First-principles data

## Y₂CS (space group P6₃/mmc, #194)
HSE06 results
formation energy per atom: -1.4 eV per atom

## iron germanide Fe₆Ge₅ (space group C2/m, #12)
r2SCAN+rVV10 results
mass density: 8.10 g/cm³
decomposition energy ΔE_d (compound minus competing phases): 88 meV per atom
E_coh: 4.51 eV per atom
density of states at the Fermi level: 0.39 per eV per atom

## Al31Sn (space group Pm-3m), (111) surface
r²SCAN results
specific surface energy: 0.8 J m-2

## Ni6GeSi (space group P4/mmm), (113) surface, no spin
r²SCAN results
workfunction: 4.8 eV